Computed values

free-standing HfO₂ slab (parent phase: monoclinic P21/c, orientation: (110), cation layers: 10), bare surfaces | r²SCAN+rVV10 (remark: not checked against measurements) | longitudinal surface stress along the 5.25 Å edge of the surface cell (negative if compressive): -2.34 N/m | surface stress τ transverse to the 5.25 Å unit-cell edge (τ > 0 tensile): 1.64 N/m | magnitude of the surface shear stress along the 5.25 Å cell edge: 0.23 N/m